First-principles data

## transition state of the gas-phase protolysis NiCp2 + HCOOH → Ni(HCOO)Cp + CpH, triplet path
ωB97X-D3(BJ) results
H-C distance (forming bond): 1.38 Å
Mayer bond order of the incipient H···C bond: 0.48

## product complex of the gas-phase silylation CoCp(CO)2 + SiH4 → Co(SiH3)(CO)2 + CpH, singlet
ωB97X-D3(BJ) results
d(H–C) for the bond formed by the reaction: 1.10 Å
Mayer bond order of the H–C bond formed in the reaction: 0.95

## transition state of the gas-phase reaction HfCp2Cl2 + Si(NH2)4 → Hf(NHSi(NH2)3)CpCl2 + CpH, singlet path; second reactant: a molecular model of an amino group; surface modeled: silicon nitride
ωB97X-D3(BJ) results
remark: another of the model's groups binds in the highest saddle, which may lie too low
H-C distance (forming bond): 1.37 Å
Mayer bond order of the incipient H···C bond: 0.54

## initial complex formed between Rh(CH2CHCH2)3 and HCOOH in the gas phase before protolytic cleavage to Rh(CH2CHCH2)2(HCOO) and CH3CHCH2, singlet
ωB97X-D3(BJ) results
d(H–C) for the bond formed by the reaction: 2.41 Å
Mayer bond order of the H–C bond formed in the reaction: 0.03

## product complex of the gas-phase protolysis Ir(C2H4)2Cp + CH3OH → Ir(C2H4)2(CH3O) + CpH, singlet
ωB97X-D3(BJ) results
d(H–C) for the bond formed by the reaction: 1.11 Å
Mayer bond order of the H–C bond formed in the reaction: 0.91

## transition state of the gas-phase reaction Ru(cyclo[CHCHCHCHN])(EtCp) + Si(OH)(NH2)3 → Ru(cyclo[CHCHCHCHN])(OSi(NH2)3) + EtCpH, singlet path; second reactant: a molecular model of a silanol on nitride; surface modeled: silicon nitride; EtCpH: 1-ethylcyclopentadiene
ωB97X-D3(BJ) results
remark: another of the model's groups binds in the highest saddle, which may lie too low
H-C distance (forming bond): 1.40 Å
Mayer bond order of the incipient H···C bond: 0.50

## gas-phase reaction Hf(MeCp)2(CH3)2 + Si(NH2)4 → Hf(NHSi(NH2)3)(MeCp)(CH3)2 + MeCpH, second reactant: a molecular model of an amino group; surface modeled: silicon nitride; MeCpH: 1-methylcyclopentadiene
ωB97X-D3(BJ) results
H–C internuclear separation for the new bond in the second-listed product: 1.11 Å
Mayer bond order (MBO) of the newly formed H–C bond in the second product: 0.92

## the reactant complex of the gas-phase protolysis Ir(MeCp)(chd) + HCl → Ir(chd)Cl + MeCpH, singlet; MeCpH: 1-methylcyclopentadiene, chd: 1,3-cyclohexadiene
ωB97X-D3(BJ) results
d(H–C) for the bond formed by the reaction: 2.63 Å
Mayer bond order of the H–C bond formed in the reaction: 0.00

## transition state of the gas-phase protolysis Ru(EtCp)2 + HI → Ru(EtCp)I + EtCpH, singlet path; EtCpH: 1-ethylcyclopentadiene
ωB97X-D3(BJ) results
H-C distance (forming bond): 1.14 Å
Mayer bond order of the incipient H···C bond: 0.79

## transition state of the gas-phase protolysis Ru(EtCp)2 + HCl → Ru(EtCp)Cl + EtCpH, singlet path; EtCpH: 1-ethylcyclopentadiene
ωB97X-D3(BJ) results
H-C distance (forming bond): 1.15 Å
Mayer bond order of the incipient H···C bond: 0.77

## exit-channel complex of the protolysis Ir(CH2CHCH2)(CO)3(g) + HCOOH(g) → Ir(HCOO)(CO)3(g) + CH3CHCH2(g), singlet
ωB97X-D3(BJ) results
d(H–C) for the bond formed by the reaction: 1.10 Å
Mayer bond order of the H–C bond formed in the reaction: 0.97

## transition state for conversion of Zn(C2H5)2 and N2H4 into Zn(NH2NH)(C2H5) and C2H6 by homogeneous vapor-phase protonolysis, singlet path
ωB97X-D3(BJ) results
H-C distance (forming bond): 1.45 Å
Mayer bond order of the incipient H···C bond: 0.46

## the transition state of the gas-phase silylation Ni(CH2CHCH2)Cp + SiH4 → Ni(SiH3)Cp + CH3CHCH2, triplet path
ωB97X-D3(BJ) results
H-C distance (forming bond): 1.61 Å
Mayer bond order of the incipient H···C bond: 0.33

## the reactant complex of the gas-phase reaction HfCp2Cl2 + SiF(OH)(OSiH3)2 → Hf(OSiF(OSiH3)2)CpCl2 + CpH, singlet; second reactant: a molecular model of a silanol beside a fluoride; surface modeled: silica
ωB97X-D3(BJ) results
d(H–C) for the bond formed by the reaction: 3.06 Å
Mayer bond order of the H–C bond formed in the reaction: 0.00

## transition state of the gas-phase reaction CoCp2 + Si(OH)4 → Co(OSi(OH)3)Cp + CpH, quartet path; second reactant: a molecular model of a silanol, in a model with no Si-H; surface modeled: silica
ωB97X-D3(BJ) results
H-C distance (forming bond): 1.35 Å
Mayer bond order of the incipient H···C bond: 0.54

## first-order saddle point on the gas-phase addition pathway from MoO2F2 + HCHO to Mo(HCOO)(OH)F2, triplet path, step 2 of 2
ωB97X-D3(BJ) results
d(H–C) for the bond broken by the reaction: 1.33 Å
Mayer bond order of the H–C bond broken in the reaction: 0.54
d(H–O) for the bond formed by the reaction: 1.37 Å
Mayer bond order of the H–O bond formed in the reaction: 0.31
d(C–O) for the bond formed by the reaction: 1.43 Å
Mayer bond order of the C–O bond formed in the reaction: 0.82

## transition state for conversion of Zn(CH3)2 and N2H4 into Zn(NH2NH)(CH3) and CH4 by homogeneous vapor-phase protonolysis, singlet path
ωB97X-D3(BJ) results
H-C distance (forming bond): 1.43 Å
Mayer bond order of the incipient H···C bond: 0.51

## transition state of the gas-phase reaction HfCp2Cl2 + C6H5OH → Hf(OC6H5)CpCl2 + CpH, singlet path; second reactant: a molecular model of a phenolic hydroxyl; surface modeled: an oxidised carbon mask, or a resist
ωB97X-D3(BJ) results
H-C distance (forming bond): 1.39 Å
Mayer bond order of the incipient H···C bond: 0.47

## product complex of the gas-phase silylation Ru(EtCp)2 + SiH4 → Ru(EtCp)(SiH3) + EtCpH, singlet; EtCpH: 1-ethylcyclopentadiene
ωB97X-D3(BJ) results
d(H–C) for the bond formed by the reaction: 1.10 Å
Mayer bond order of the H–C bond formed in the reaction: 0.93

## transition state of the gas-phase protolysis RuCp2 + CH3OH → Ru(CH3O)Cp + CpH, singlet path
ωB97X-D3(BJ) results
H-C distance (forming bond): 1.27 Å
Mayer bond order of the incipient H···C bond: 0.62

## intermediate in the gas-phase reaction Pt(CH3)2(CO)2 + SiH4 → Pt(SiH3)(CH3)(CO)2 + CH4, singlet, whose only reacting bonds are the old Pt-C and the new Pt-Si
ωB97X-D3(BJ) results
d(H–C) for the bond formed by the reaction: 2.49 Å
Mayer bond order of the H–C bond formed in the reaction: 0.06

## the product complex of the gas-phase silylation Rh(CH2CHCHCH2)Cp + SiH4 → Rh(CH2CHCHCH2)(SiH3) + CpH, singlet
ωB97X-D3(BJ) results
d(H–C) for the bond formed by the reaction: 1.10 Å
Mayer bond order of the H–C bond formed in the reaction: 0.95

## product complex of the gas-phase protolysis Ir(EtCp)(chd) + CH3OH → Ir(CH3O)(chd) + EtCpH, singlet; EtCpH: 1-ethylcyclopentadiene, chd: 1,3-cyclohexadiene
ωB97X-D3(BJ) results
d(H–C) for the bond formed by the reaction: 1.10 Å
Mayer bond order of the H–C bond formed in the reaction: 0.93

## transition state of the gas-phase reaction Ru(C2H5)Cp(CO)2 + B(OH)(OSiH3)2 → Ru(OB(OSiH3)2)Cp(CO)2 + C2H6, singlet path, step 2 of 2; second reactant: a molecular model of boron's hydroxyl; surface modeled: silica
ωB97X-D3(BJ) results
d(H–C) for the bond formed by the reaction: 1.12 Å
Mayer bond order of the H–C bond formed in the reaction: 0.80

## product complex of the gas-phase silylation TiCpCl3 + SiH4 → Ti(SiH3)Cl3 + CpH, singlet
ωB97X-D3(BJ) results
d(H–C) for the bond formed by the reaction: 1.10 Å
Mayer bond order of the H–C bond formed in the reaction: 0.91

## the transition state of the gas-phase protolysis RuCp2 + HI → RuCpI + CpH, singlet path
ωB97X-D3(BJ) results
H-C distance (forming bond): 1.14 Å
Mayer bond order of the incipient H···C bond: 0.77

## the product complex of the gas-phase protolysis InCp + HCOOH → In(HCOO) + CpH, singlet
ωB97X-D3(BJ) results
d(H–C) for the bond formed by the reaction: 1.11 Å
Mayer bond order of the H–C bond formed in the reaction: 0.92

## transition state of the gas-phase reaction HfCpCl3 + cyclo[NHSiH2NHSiH2] → Hf(cyclo[NSiH2NHSiH2])Cl3 + CpH, singlet path; second reactant: a molecular model of a silazane ring of two Si; surface modeled: silicon nitride
ωB97X-D3(BJ) results
H-C distance (forming bond): 1.33 Å
Mayer bond order of the incipient H···C bond: 0.57

## the transition state of the gas-phase silylation Ru(C2H5)Cp(CO)2 + SiHCl3 → Ru(SiCl3)Cp(CO)2 + C2H6, singlet path
ωB97X-D3(BJ) results
H-C distance (forming bond): 1.88 Å
Mayer bond order of the incipient H···C bond: 0.13

## exit-channel complex of the gas-phase Rh(CH2CHCH2)3 + SiH4 → Rh(CH2CHCH2)2(SiH3) + CH3CHCH2 silylation, singlet
ωB97X-D3(BJ) results
d(H–C) for the bond formed by the reaction: 1.10 Å
Mayer bond order of the H–C bond formed in the reaction: 0.96

## transition state of the gas-phase protolysis Pt(MeCp)(CH3)3 + HI → Pt(CH3)3I + MeCpH, singlet path; MeCpH: 1-methylcyclopentadiene
ωB97X-D3(BJ) results
H-C distance (forming bond): 1.33 Å
Mayer bond order of the incipient H···C bond: 0.44

## reactant complex of the gas-phase reaction Al(CH3CH(CH3)O)(CH3)2 + Si(OH)(CH3)(OSiH3)2 → Al(OSi(CH3)(OSiH3)2)(CH3CH(CH3)O)(CH3) + CH4, singlet; second reactant: a molecular model of a silanol beside a methyl; surface modeled: a low-k organosilicate
ωB97X-D3(BJ) results
d(H–C) for the bond formed by the reaction: 2.84 Å
Mayer bond order of the H–C bond formed in the reaction: 0.00